Computed values

## mercury ejected from its lattice site in AlAs under an applied strain of −2.5%
PBEsol Born-Oppenheimer dynamics with relativistic knock-on kinematics results
incident-electron energy threshold for knock-on damage: 413 keV

## lithium zinc antimonide (Li2ZnSb) [Fm-3m, No. 225]
DFT-r2SCAN results
mass density: 4.79 g cm⁻³
cohesive energy per atom: 2.17 eV atom⁻¹
total DOS at the Fermi energy: 0.223 per eV per atom
experiment: Li2ZnSb (CuHg2Ti type, F-43m): density 4.93 g/cm³ (Zn/Li disordered on two sites, X-ray diffraction)

## cesium tin chloride (Cs2SnCl4) [Fmm2, No. 42]
DFT-HSE06 results
calculated Eg: 2.5 eV

## TlInCl6 [C2/m]
r²SCAN+rVV10 results
mass density: 4.18 g cm⁻³
ΔE vs. competing phases: 34 meV per atom
cohesive energy per atom: 2.77 eV atom⁻¹

## filled skutterudite PrFe4P12, (310) slab, NM calculation
DFT-r2SCAN results
work function Φ: 4.2 eV

## Al2O3: α-Al2O3 with 1 F and 2 O added, in charge state −1, structure 5428b5
PBEsol results
relative energy (starting structure = 0): -0.14 eV

## LiScSiO4 [Pnma]
DFT-r2SCAN results
self-trapping energy of the hole polaron: 0.81 eV
separation between the STH level and the top of the valence band: 2.14 eV

## Mg1 O6 Pb1 Te1 [P312, No. 149]
DFT-r2SCAN results
mass density: 7.13 g cm⁻³
ΔE vs. competing phases: 22 meV per atom
cohesive energy per atom: 4.14 eV atom⁻¹

## F6 Pb1 Si1 [R-3m, No. 166]
HSE06+D3 results
net magnetic moment μ: 0.0 Bohr magnetons per atom

## LaThMg4 [F-43m]
DFT-r2SCAN results
net magnetic moment μ: 0.0 Bohr magnetons per atom

## LaPtP [P-6m2]
DFT-r2SCAN results
net magnetic moment μ: 0.0 Bohr magnetons per atom

## ZrO2: monoclinic ZrO2 with 1 C, 1 N and 1 H added, and 1 O removed, structure 9e8b11
DFT-r2SCAN results
relative energy (starting structure = 0): -3.13 eV